First-principles data

Task: estimate the DFT (PBEsol) result for SrMg2InZn (I4mm, tetragonal).
Answer: formation energy -0.23 eV/atom

Q: What does HISS+SOC give for SnBi4Se7 (P-3m1, trigonal)?
A: The calculated Eg^dir is 0.164 eV.